DFT results

RPBE on rescaled rev-vdW-DF2 geometries run on Nb_Si in NbSi2(10-12) (Si termination, depth 4.1 Å) (remark: the same calculation in rev-vdW-DF2 missed its lab check on pure metals) finished: substitution energy of Nb for Si relative to bulk Nb and bulk Si = 1.82 eV